Calculations on the (0001) surface of LiScS2 [R-3m] (ending in half a plane of Li over S, from the bulk band edges) with r²SCAN yield an electron affinity of 2.55 eV.
With r²SCAN, we obtain for the hafnium–titanium complex (Hf_Ga–Ti_Ga) in β-gallium oxide a (2+/+) charge transition level above the VBM of 2.60 eV.